formula & symmetry & system & theory & remark & result \\
\hline
GaAs & F-43m & Bi on As's site at the Ga core of the Lomer edge dislocation, Burgers vector 1/2⟨110⟩, line along ⟨110⟩, glide plane (001), core structure: 5/7 ring, one defect per 16.0 Å of line & r2SCAN & the crystal between the cell's cores is strongly sheared & d_NN(Bi) at the dislocation core, q = 0 2.73 Å; q_Löwdin(Bi) at the dislocation core, defect charge q = 0 0.18 e; separation between the most favourable binding site and the centre of the dislocation core in charge state 0 2.6 Å; excess Voronoi volume of its most stable site in the clean dislocation core, for charge state 0 23.7 % \\
Pt & Fm3̄m, No. 225 & substitutional Bi (Pt site) at the 1/2⟨110⟩ dislocation of 60° character, dislocation with b = 1/2⟨110⟩ lying along ⟨110⟩ in the (111) slip plane, defect–image distance 8.3 Å along the line & PBEsol & - & shortest bond length of Bi at the dislocation core 2.75 Å; Loewdin partial charge of the bismuth atom at the dislocation core 0.08 e; core-centre distance of the minimum-energy site 2.2 Å; percentage excess in Voronoi volume at its preferred site in the pristine core 7.7 % \\